Simulation summary

crystal & case & theory & remark & result \\
\hline
OH-covered m-HfO2(-111) (terminal hydroxyls: 2.3 nm⁻², bridging hydroxyls: 2.3 nm⁻²) & reaction O-H* + MoCl5 → O-MoCl4* + HCl (with that O pulled off the surface), 1.31 nm² surface unit cell, gas-phase pressure of 10 Pa & transition-state theory on optB88-vdW//r2SCAN+rVV10 & not checked against measurements; other bonds change too; with estimated vibrations & Arrhenius desorption energy E_des of the gaseous product, T = 250 °C 0.38 eV; log10 of the first-order rate constant for desorption of the gaseous product in s⁻¹ at 250 °C 11.5 \\
bare W(110) & reaction [C6H5N]H* + HfCp(NMe2)3 → [C6H5N]Hf(C5H5)(NMe2)2* + HNMe2 (HfCp(NMe2)3 = (cyclopentadienyl)tris(dimethylamido)hafnium) at a full inhibitor layer of aniline (bound by aniline → C6H6N* + ½ H2; 2.7 per nm²), 1.48 nm² cell, gas at 10 Pa & transition-state theory on r2SCAN+rVV10 & not checked against measurements; with estimated vibrations & log10 A (s⁻¹), reaction from the adsorbed state, 250 °C 8.2; log10 of the surface reaction rate constant relative to the adsorbed state, k in s⁻¹, T = 250 °C -6.5 \\
amorphous SiO2 with 4.1 OH per nm² & reaction O-H* + GaCl3 → O-GaCl2* + HCl at a full inhibitor layer of (dimethylamino)trimethylsilane (bound by SiMe3(NMe2) + H* → SiC3H9* + C2H7N; 2.8 per nm²), less one molecule per cell,, 1.45 nm² cell & r2SCAN+rVV10 & one patch of a glass that a learned potential made; the slab has a lower form & d_TS(H–Cl), reacting atoms 1.52 Å; shorter reacting Ga–O bond distance at the saddle point 1.91 Å; longer forming-or-breaking Ga-O distance at the TS 2.13 Å; d_TS(O–H), reacting atoms 1.23 Å; d_TS(Ga–Cl), reacting atoms 2.70 Å \\
bare TiN(100) & reaction Ru(EtCp)(NC4H4) → C11H12NRu* + H* (by C-H scission, on the surface's metal atoms; Ru(EtCp)(NC4H4) = (ethylcyclopentadienyl)(pyrrolyl)ruthenium) at a full inhibitor layer of acetic acid (bound by AcOH → C2H3O2* + ½ H2; 5.6 per nm²), 1.78 nm² cell, gas at 10 Pa & transition-state theory on optB88-vdW//r2SCAN+rVV10 & not checked against measurements; from a constrained structure, not a true saddle; its electronic state is in doubt; with estimated vibrations & Arrhenius activation energy of the reaction from the adsorbed state at 250 °C 4.27 eV; log10 of the surface reaction rate constant relative to the adsorbed state, k in s⁻¹, T = 250 °C -28.0; lg of the reactive collision probability at the surface at 250 °C -40.0 \\
bare Ru(0001) surface & reaction C3H7O* + H2O → iPrOH + OH* at a full inhibitor layer of isopropanol (bound by iPrOH → C3H7O* + ½ H2; 3.8 per nm²), 1.57 nm² surface unit cell, gas-phase pressure of 10 Pa & transition-state theory on optB88-vdW//r2SCAN+rVV10 & r2SCAN+rVV10 missed its lab check on layers' densities and losses; a structure isn't fully relaxed & Arrhenius desorption energy E_des of the gaseous product, T = 250 °C 0.70 eV; log10 of the first-order rate constant for desorption of the gaseous product in s⁻¹ at 250 °C 11.1 \\